First-principles data

| compound | symmetry | case | method | remark | result |
|---|---|---|---|---|---|
| WFePt₂ (100) | I4/mmm, tetragonal | 7.5 Å film | LDA | - | density of states N(E) averaged over approximately EF ± 0.2 eV 0.896 states/eV per atom; degree of spin polarisation around EF -24.00 %; maximum local spin moment 2.377 μB |
| Ca₃Ni₄In₄ | - | slab cut parallel to the (001) plane, about 8 Å thick (on the ordered crystal's own axes) | r2SCAN | - | density of states N(E) averaged over approximately EF ± 0.2 eV 0.679 states/eV per atom |
| Ba₆Mg₂In (110) | Fmmm, orthorhombic | 11.2 Å film | r2SCAN | - | density of states N(E) averaged over approximately EF ± 0.2 eV 0.981 states/eV per atom |
| Ag₂Cu₃ (001) | I4/mmm, tetragonal | 8.7 Å film | PBEsol | - | density of states N(E) averaged over approximately EF ± 0.2 eV 0.304 states/eV per atom |
| TaPt₄ (001) | I4/m, tetragonal | 11.7 Å film | PBEsol | - | density of states N(E) averaged over approximately EF ± 0.2 eV 0.760 states/eV per atom |
| La₂Pd₂Ge (100) | P4/mbm, tetragonal | 11.3 Å film | r²SCAN+D3(BJ)-ATM | doubtful | density of states N(E) averaged over approximately EF ± 0.2 eV 0.503 states/eV per atom |
| Ta₂CoAl₃ (10-10) | P6₃/mmc, hexagonal | 13.2 Å film | PBEsol | - | density of states N(E) averaged over approximately EF ± 0.2 eV 0.631 states/eV per atom |
| RuCu (11-20) | P-6m2, hexagonal | 7.8 Å film | PBEsol | doubtful | density of states N(E) averaged over approximately EF ± 0.2 eV 1.307 states/eV per atom |